When Au at the Al position (AuAl) in corundum (Al2O3) (charge -2, Au relaxed off the site) is calculated with r2SCAN + T-matrix (remark: not checked against measurements; the defect's scattering is probably a little low; a weak resonance can come from the cell's size), the phonon-scattering resonance frequency f_res is 2.4 THz.
We ran LC-ωPBE-D3(BJ)/SMD//B3LYP-D4 with no outer waters and a literature proton hydration energy on the proton dissociation step [Ru(NH2OH)(H2O)5]^2+ <=> [Ru(NH2OH)(OH)(H2O)4]^+ + H^+ in water (ligand, in any protonation state: hydroxylamine) (remark: the same calculation in ωB97M-V/SMD missed its lab check; the method's mean absolute error on like measurements is 4.1 log units) and found that its ionisation constant pKa at 25 °C is 8.9.